DFT results

Crystal; Space group; Method; Remark; Result; experimental value
monoclinic La2ErO6B; C2/m, monoclinic; GGA-PBE; 4f moments left out; total magnetic moment per atom 0.00 μB/atom; -
trigonal GaAgP2Se6; P-31c, trigonal; an optimally tuned hybrid with spin-orbit coupling; -; calculated band gap Eg 1.59 eV; GaAgP2Se6 (β, trigonal): band gap 1.91 eV
muriate of potash; -; r2SCAN0; -; total magnetic moment per atom 0.00 μB/atom; -
monoclinic SCl2·H2O; P2_1, monoclinic; r2SCAN+D4; -; atomic volume 18.8 Å^3/atom; -
SnO2; I4/m; DD-r2SCANH with spin-orbit coupling; -; calculated band gap Eg 5.32 eV; SnO2 (P42/mnm): band gap 3.7 eV (n-type)
orthorhombic potassium cuprate(III); Pmmm, orthorhombic; r2SCAN+rVV10; -; formation energy from the elements -1.17 eV/atom; -
triclinic MoWO4; P-1, triclinic; r²SCAN; -; atomic volume 11.1 Å^3/atom; -
monoclinic CuSiB6S2; C2/m, monoclinic; r2SCAN+rVV10; -; formation energy from the elements -0.18 eV/atom; -
orthorhombic ThCu2Se3; Cmcm, orthorhombic; HSE06; -; calculated band gap Eg 2.01 eV; -
cubic MgLi2Cl4; Fd-3m, cubic; GGA-PBE; -; total magnetic moment per atom 0.00 μB/atom; -
tetragonal BeRbPS4; I-4, tetragonal; r2SCAN+rVV10; -; atomic volume 23.8 Å^3/atom; -
tetragonal RaNa2Sb2; I4/mmm, tetragonal; r2SCAN+rVV10, from the elastic constants; -; "polycrystalline longitudinal sound velocity 3.30 km/s; vt (polycrystal) 1.97 km/s; Debye temperature θD calculated from elastic constants 201 K"; -